Simulation summary

Zr₃AgN in Cmcm; DFT (r2SCAN); atomic volume: 17.7 Å3/atom
Mn₂CoGaN in C2/m; DFT (r2SCAN); atomic volume: 11.8 Å3/atom
copper(II) hexafluorotitanate in I4/mmm; r2SCAN+U; atomic volume: 14.6 Å3/atom
Ca₂MgSn in Fm3̄m; DFT (r2SCAN); atomic volume: 28.4 Å3/atom
ScZrCo₄ in F4̄3m; DFT (r2SCAN); atomic volume: 13.7 Å3/atom
Sc₂Pd₉Sn in P4/mmm; DFT (r2SCAN); atomic volume: 15.8 Å3/atom
NiIn₂GeO₆ in R3; r2SCAN+U; atomic volume: 11.0 Å3/atom
Tl₂SbSe₃ in C2/m; r2SCAN+rVV10; atomic volume: 27.9 Å3/atom
Ti₅Al in Cmmm; DFT (r2SCAN); atomic volume: 17.0 Å3/atom
Na₂BaInF₈ in P2/m; DFT (r2SCAN); atomic volume: 16.1 Å3/atom
YSiBO₅ in P3₁; DFT (r2SCAN); atomic volume: 10.5 Å3/atom
RbLiGa₂Cl₈ in R3̄; r2SCAN+rVV10; atomic volume: 25.0 Å3/atom